DFT results

Compound, Space group, Theory, Result
Ga4 Ir2 La1 Y1, Amm2, DFT-r2SCAN, states at Fermi level with spin-orbit coupling 0.60 per eV per atom
CaLa2Cu2O6, I4/mmm, DFT-r2SCAN, electron mass (in the ab plane) 0.87 m_e
Ga16 Hf6 Pd7, Fm-3m, DFT-r2SCAN, volume 16.2 Å³/atom
Ba4 I2 S1 Se1, P2/m, r²SCAN+rVV10, nearest neighbours (Ba–S) 3.14 Å; nearest neighbours (Ba–Se) 3.21 Å; nearest neighbours (Ba–I) 3.51 Å